Computed values

| Crystal | Symmetry | Case | Functional | Remark | Result |
|---|---|---|---|---|---|
| 4H-SiC | P63mc | F on C's site, 4H polytype, charge +3, on the C site with 4 Si at 1.88 to 1.90 Å, atom: C with 4 Si at 1.81 to 1.94 Å, 3.2 Å from the defect | HSE06 ΔSCF on r²SCAN geometries | such values missed their lab check | C 1s binding energy shift with respect to the corresponding site in the pristine bulk 1.48 eV; C 1s core-level binding energy shift relative to the average over C sites in the perfect crystal 1.46 eV |
| gas-phase ion-pair formation e⁻ + MeCH=NH → CH3CHN⁺ (rearranged) + H⁻ + e⁻ | - | parent molecule: ethanimine | ωB97M-V//ωB97X-D3(BJ) | not checked against measurements | thermodynamic threshold energy at 0 K 9.44 eV |
| amorphous SiO2 with 4.1 OH per nm² | - | inhibitor layer of hexafluoroacetylacetone (enol) (bound by Hhfac + OH* → C5HO2F6* + H2O), 1.45 nm² cell | optB88-vdW//r²SCAN+rVV10 | r2SCAN+rVV10 missed its lab check on layers' densities and losses; one patch of a glass that a learned potential made; the full layer is unfavourable at 200 °C and 100 Pa; the slab has a lower form; this layer may not form | reaction energy per molecule for raising the grafting density from 2.1 to 2.8 nm⁻² 0.25 eV; reaction energy per molecule for raising the grafting density from 2.8 to 3.4 nm⁻² 0.70 eV |
| monoclinic (P21/c) ZrO2 with Nb on 12.5% of the cation sites and N on 6.25% of the anion sites | - | stress-free, one quasi-random Zr28Nb4O60N4 cell | r²SCAN+rVV10 | - | effective number of nearest neighbors of Nb 6.5; mean bond distance of Nb to its bonded neighbours 2.071 Å; effective number of nearest neighbors of Zr 6.7; mean bond distance of Zr to its bonded neighbours 2.142 Å; effective number of nearest neighbors of O 3.4; mean bond distance of O to its bonded neighbours 2.133 Å |
| low-density amorphous InGaZnO4 (4.75 g/cm³) | - | In atom (neighbours O at 2.03, 2.04, 2.20 and 2.22 Å; nearest metal In at 3.27 Å; 2.3 Å from the defect) at an O vacancy (charge +2; the missing O was bonded to 3 In; nearest metals In at 2.2 Å, In at 2.3 Å, In at 2.6 Å, Ga at 3.3 Å and Zn at 3.7 Å) | HSE06 on r²SCAN geometries | such values missed their lab check, which had only other elements; a learned potential made the glass; includes a lasting rearrangement of the glass | indium-115 quadrupolar coupling C_Q -467 MHz; electric-field-gradient (EFG) asymmetry η 0.54 |
| (0001)-oriented wurtzite GaN between short-circuited nitrogen-terminated HfN(111) electrodes | - | 8 cation layers thick, rock-salt HfN strained to match the film, abrupt interfaces, single domain | PBEsol on r²SCAN+rVV10 geometries | not checked against measurements; an electrode reconstructed; sensitive to the k-mesh; a band edge is near the Fermi level in r2SCAN+rVV10, so carriers may spill into the film | electric field across the film thickness (negative when opposing the polarisation) 1.7 MV/cm |
| baddeleyite (zirconia) | - | manganese at the zirconium position, global-minimum configuration found for each charge state | HSE06 | the supercell may bias an open shell's anisotropy; not checked against measurements | P_min (q = -2, E_F at VBM), lowest principal value of the elastic dipole tensor P_ij (P > 0 for expansion) -0.6 eV; elastic dipole P_mid (intermediate eigenvalue, positive for outward expansion of the crystal), charge -2, E_F = VBM 2.7 eV; largest eigenvalue of the defect force-dipole tensor at charge -2, with the Fermi level at the valence band edge (positive when the defect expands the lattice) 9.7 eV |
| monoclinic HfO2 | P21/c | La on Hf's site next to interstitial H, charge -1, spin 1/2, about C1 symmetry, nucleus: Hf with 7 O at 2.04 to 2.24 Å, 5.64 Å from the atom with the most spin | PBEsol on HSE06 geometries | hardly checked against measurements for such a metal; this charge is never the stable one; the orbital term is left out, and may be large; the isotropic part lacks core polarization | isotropic component of the ¹⁷⁷Hf hyperfine tensor 14.9 MHz; dipolar ¹⁷⁷Hf hyperfine coupling constant T (A∥ = a_iso + 2T) -0.49 MHz |
| Ir | Fm-3m | free-standing 1.78 nm thick (111) film, 8 atomic layers, with 7.8 H atoms/nm² adsorbed in an ordered layer on the top face, 300 K, current along [10-1] | r2SCAN | not checked against measurements | ballistic-limit G/W (chemical potential shift Δμ = -0.2 eV) 33.4 G₀/nm; ballistic-limit G/W (chemical potential shift Δμ = -0.1 eV) 32.9 G₀/nm; ballistic-limit G/W (chemical potential shift Δμ = +0.1 eV) 31.4 G₀/nm; ballistic-limit G/W (chemical potential shift Δμ = +0.2 eV) 33.6 G₀/nm |
| the reaction H2O* → OH* + H* on Ru(0001) | - | - | optB88-vdW//rev-vdW-DF2 | not checked against measurements | reaction energy E_rxn, non-interacting separate adsorbates -0.49 eV |
| ordered Hf0.5Zr0.5O2 | Pc | aluminum at the zirconium position neighboring a missing oxygen atom, polar orthorhombic phase, Hf and Zr in alternate (001) planes, charge +2, spin 1/2, on the O site with 2 Hf and 2 Zr at a mean 2.19 Å, about C1 symmetry, nucleus: Al with 6 O at 1.92 to 1.98 Å, part of the defect, 1.95 Å from the atom with the most spin | DD-PBE0 on HSE06 geometries | - | e²qQ/h of ²⁷Al 3.51 MHz; Voronoi spin population of the atom -0.008 electrons |
| bare AlN(10-10) | - | surface Al atom (bonded to 3 N, and to N of the adsorbate; 0.1 Å below the adsorbate-free surface's top heavy atom) beside intact adsorbed aniline, coverage 1.08 per nm² | HSE06 ΔSCF on r²SCAN+rVV10 geometries | its lab check passed, but had no case like this; its calibration, in a metal, may not carry over | Al 2p3/2 binding energy (referenced to the vacuum level of the adsorbate-free surface, calibrated to one measured line) 77.75 eV |
| indium zinc oxide (amorphous, 1 In per 1 Zn) | - | O atom (bonded to 3 In and 1 Zn at 1.90 to 2.21 Å), defect-free, melt-quenched sample 4 | r²SCAN with semicore states | such values missed their lab check; a learned potential made the glass | NQCC C_Q for ¹⁷O -1.58 MHz |
| clean (111)-oriented platinum surface | - | one impact of a neutral 6.8 eV Xe atom, incident at 30° from the normal, on a line that passes 0.39 Å from Pt at the top and 0.99 Å from Pt 2.3 Å below the top, slab at 0 K, at the moment of the greatest force on the projectile | RPBE on r²SCAN geometries | not checked against measurements; one trajectory, not a mean | potential energy referenced to the undisturbed surface and a distant projectile 5.13 eV |
| clean TiN(100) surface | - | ordered monolayer of the amine C8H19N (R-NH2 → RNH2*, R = octyl), coverage 3.2 molecules nm⁻², 2 per surface cell | rev-vdW-DF2 | - | number of gauche dihedrals in the tail chains 0 per cell; mean molecule–substrate bond count 1 per molecule; mean bond length between adsorbate N and surface Ti 2.31 Å |
| gaseous Al(SH) | - | name: (sulfanyl)aluminium | CCSD(T)//ωB97X-D3(BJ) | not checked against measurements; more diffuse functions might bind the anion more | adiabatic electron affinity 0.31 eV; E(neutral) − E(anion) at the anion's equilibrium geometry 0.36 eV |
| gas-phase dissociation Cu(acac)(NCMe) → Cu(NCMe) + acac | - | NCMe: acetonitrile, acac: acetylacetonato | r²SCAN-D4//ωB97X-D3(BJ) | not checked against measurements | BDE at 0 K 4.28 eV |
| Li2CuSn | F-43m | cell and coordinates from the r²SCAN meta-GGA | LAK + Boltzmann transport with a constant mean free path | the same calculation in r2SCAN missed its lab check | ordinary Hall coefficient for ω_cτ ≪ 1 at 295 K (R_H < 0 for electrons) 2.19 ×10⁻¹⁰ m³/C |
| the gas-phase reaction Hf(NEt2)4 + NH3 → Hf(NH2)(NEt2)3 + HNEt2 | - | - | r²SCAN-D4//PBE0-D3(BJ) | not checked against measurements | reaction enthalpy at 298 K -0.2 kJ mol⁻¹ |
| Σ73 (830)[001] symmetric tilt grain boundary in fcc Rh | - | - | r2SCAN | - | distance from the center of the largest interstitial hole to the nearest nucleus 2.17 Å |
| isolated neutral B–Tc atom pair | - | lowest state found, repulsive part of V(R), classical collision of moving B with stationary Tc, lab-frame projectile energy | scalar-relativistic r²SCAN | not checked against measurements | nuclear stopping cross section at 111 eV 45.9 eV Å²; nuclear stopping cross section at 333 eV 79.5 eV Å²; nuclear stopping cross section at 1110 eV 121 eV Å²; nuclear stopping cross section at 3331 eV 157 eV Å² |
| interstitial carbon near the interfaces of SiO2 on the polar basal faces of 4H-SiC | - | 0.9 Å into the amorphous SiO2 from interface 2, the C face, (000-1), of 4H-SiC against SiO2, bonded to 2 O + 1 Si at charge +1, bonded to 2 O + 2 Si at charge -2, Fermi level at the VBM of 4H-SiC, against graphite | HISS | one site in one model; includes a wider rearrangement of the stack; not checked against measurements | ΔH_f (q = 0) 2.29 eV |
| bare Cu(111) | - | reaction triazole → C2H2N3* + H* (by N-H scission; triazole = 1,2,4-triazole), 0.88 nm² cell, gas at 10 Pa | transition-state theory on optB88-vdW//r²SCAN+rVV10 | r2SCAN+rVV10 missed its lab check on sticking probabilities | Arrhenius activation energy at 250 °C, relative to the adsorbed state 0.89 eV; decadic logarithm of the rate coefficient in s⁻¹ for reaction out of the adsorbed state at 250 °C 4.5; lg(k_rev/s⁻¹), T = 250 °C 3.3; log10 of the reactive sticking probability at 250 °C -5.3 |
| non-resonant production of the Ga⁺/F⁻ ion pair by electron impact on gaseous GaF | - | - | PBE0-D3(BJ)//ωB97X-D3(BJ) | not checked against measurements | thermodynamic threshold energy at 0 K 8.65 eV |